{"formula": "Y2V3O9", "sg": "P21", "xc": "r²SCAN+U", "cell volume per atom [Å³ per atom]": 11.4}
{"formula": "BaSi6ON8", "sg": "Imm2", "xc": "DFT (r2SCAN)", "cell volume per atom [Å³ per atom]": 11.9}